First-principles data

Formula  Space group  System  Method  Remark  Result
Pd₅AuIn₃ intermetallic  P6₃/mcm, #193  Pd-site Zn (14-fold site), substituted fraction x = 1/20  LDA  -  density of states within about 0.4 eV of the Fermi level 0.360 states/eV per atom
calcium rhodium gallium germanide (CaRh₃GaGe)  P-6m2, #187  -  HSEsol  -  density of states within about 0.4 eV of the Fermi level 0.337 states/eV per atom
La3YBi2Sb2  Cmmm  -  r²SCAN  -  density of states within about 0.4 eV of the Fermi level 0.122 states/eV per atom; energy of mixing from La3YSb4 and La3YBi4 in the Cmmm structure 4.881 meV/atom
ZrTi₂In₅ intermetallic  I4/mmm, #139  neutral Zr-on-In antisite (next to 6 In, 4 Ti and 2 Zr), 32 atoms per supercell  HSE  -  density of states within about 0.4 eV of the Fermi level 0.455 states/eV per atom
SrRhAuGa₂ intermetallic  P4/nmm, #129  neutral Sr-site vacancy, 30 atoms per supercell  HSE  -  density of states within about 0.4 eV of the Fermi level 0.334 states/eV per atom
Cr₃Ga₄ intermetallic  C2/m, #12  Cr-site vanadium (next to 5 Cr and 7 Ga), substituted fraction x = 1/18  GGA-PBEsol  -  density of states within about 0.4 eV of the Fermi level 0.689 states/eV per atom
Ca2AgAl7  P4mm  Mg substituting for Ag, 1 in 4  GGA-PBEsol  -  density of states within about 0.4 eV of the Fermi level 0.267 states/eV per atom
Sc₆NiZn₅ intermetallic  Cmmm, #65  neutral Zn-on-Sc antisite (next to 1 Ni, 6 Sc and 7 Zn), 36 atoms per supercell  r2SCAN+rVV10  -  density of states within about 0.4 eV of the Fermi level 0.651 states/eV per atom
iron cobalt silicide (Fe₅Co₄Si₃)  Imm2, #44  -  r²SCAN  -  density of states within about 0.4 eV of the Fermi level 0.350 states/eV per atom; spin polarisation near the Fermi level 19.95 %; shear modulus (Hill average) 124.2 GPa; Young's modulus (Hill average) 317.9 GPa; largest spin moment on one atom 2.927 μB; energy of mixing from Fe3Si and Co3Si in the Fm-3m structure -144.2 meV/atom
TaNb2W5  I4/mmm  neutral W vacancy (next to 4 Nb, 2 Ta and 2 W), 32-atom cell  GGA-PBEsol  -  density of states within about 0.4 eV of the Fermi level 0.625 states/eV per atom
Pb2Sn3HgTe6  P-1  -  GGA-PBEsol  -  density of states within about 0.4 eV of the Fermi level 0.321 states/eV per atom
MgNi6AsP3  Amm2  -  r2SCAN-L  -  density of states within about 0.4 eV of the Fermi level 0.534 states/eV per atom
W₂MoSiC₄  P3m1, #156  neutral C-site vacancy (next to 1 Mo and 3 Si), 32 atoms per supercell  SCAN+rVV10  -  density of states within about 0.4 eV of the Fermi level 0.449 states/eV per atom
Pt5SSe5Te4  P3m1  -  r2SCAN+D3(BJ)-ATM  -  density of states within about 0.4 eV of the Fermi level 0.294 states/eV per atom
iron gallium phosphide (Fe₅GaP)  P4/mmm, #123  Fe-site Ni (12-fold site), substituted fraction x = 1/20  LDA  -  density of states within about 0.4 eV of the Fermi level 0.979 states/eV per atom; spin polarisation near the Fermi level -61.66 %; net spin moment of the cell 37.46 μB; largest spin moment on one atom 2.272 μB
U₂Fe₂Sn intermetallic  P4/mbm, #127  Sn-site In, with 25% indium  HSE  doubtful: the average over energy may be far from the value at the Fermi level itself, and can even change the other way  density of states within about 0.4 eV of the Fermi level 0.578 states/eV per atom
palladium molybdenum phosphide (PdMoP₂)  P6₃/mmc, #194  -  vdW-DF-cx  -  density of states within about 0.4 eV of the Fermi level 0.348 states/eV per atom
ScTiNi₄Al₂ intermetallic  P4/mmm, #123  Ti-site W, substituted fraction x = 1/4  LDA  -  density of states within about 0.4 eV of the Fermi level 0.673 states/eV per atom
Cu₃AsS₂Se₂  Fmm2, #42  As-site W, substituted fraction x = 1/4  GGA-PBEsol  -  density of states within about 0.4 eV of the Fermi level 0.294 states/eV per atom
La₂Rh₃Al intermetallic  R-3m, #166  neutral H in an interstitial position, 24 atoms per supercell  HSE  -  density of states within about 0.4 eV of the Fermi level 0.321 states/eV per atom
V₅Ga₃ intermetallic  I-4m2, #119  neutral vanadium-site vacancy (next to 6 Ga and 6 V), 32 atoms per supercell  r²SCAN  -  density of states within about 0.4 eV of the Fermi level 0.701 states/eV per atom
Hf4C3S  R-3m  neutral O interstitial, 32-atom cell  GGA-PBEsol  -  density of states within about 0.4 eV of the Fermi level 0.200 states/eV per atom
barium scandium iridium oxide (Ba₂ScIrO₆)  Fm-3m, #225  neutral Sc interstitial, 30 atoms per supercell  r²SCAN  -  density of states within about 0.4 eV of the Fermi level 0.181 states/eV per atom; spin polarisation near the Fermi level -68.82 %; net spin moment of the cell 3 μB; largest spin moment on one atom 0.834 μB
scandium palladium germanide (Sc₃Pd₂Ge₄)  C2/m, #12  -  r2SCAN+D3(BJ)  -  density of states within about 0.4 eV of the Fermi level 0.364 states/eV per atom
TaWMoP3  P-6m2  -  r2SCAN+rVV10  -  density of states within about 0.4 eV of the Fermi level 0.406 states/eV per atom
CoRuNi2Si2  Pmn21  -  vdW-DF-C09  -  density of states within about 0.4 eV of the Fermi level 0.811 states/eV per atom; largest spin moment on one atom 0.008 μB
Ti₂W₇ intermetallic  P-3m1, #164  -  HISS  -  density of states within about 0.4 eV of the Fermi level 0.561 states/eV per atom
cubic Laves phase ytterbium dialuminide  -  neutral O in an interstitial position, 24 atoms per supercell  BEEF-vdW  -  density of states within about 0.4 eV of the Fermi level 0.452 states/eV per atom
CrPt2Ni  P4/mmm  -  r2SCAN+rVV10  -  density of states within about 0.4 eV of the Fermi level 0.923 states/eV per atom; spin polarisation near the Fermi level 26.51 %; largest spin moment on one atom 3.037 μB
Zr₃CP  Cmcm, #63  -  GGA-PBEsol  -  density of states within about 0.4 eV of the Fermi level 0.462 states/eV per atom
Ni₁₁AsSi₄  Ama2, #40  well-separated dopants  OFR2  -  density of states within about 0.4 eV of the Fermi level 0.680 states/eV per atom
Mn₆BGe₂  P31m, #157  neutral Ge-site vacancy, 27 atoms per supercell  r²SCAN  -  density of states within about 0.4 eV of the Fermi level 0.503 states/eV per atom; spin polarisation near the Fermi level -35.58 %; net spin moment of the cell 59.12 μB; largest spin moment on one atom 3.708 μB